{"formula": "Cs3Sn2I9", "sg": "No. 164", "xc": "r2SCAN+rVV10", "states at the Fermi level per eV per atom of its element (Sn 5s)": 0.12, "states at the Fermi level per eV per atom of its element (Sn 5p)": 0.026, "states at the Fermi level per eV per atom of its element (I 5p)": 0.058}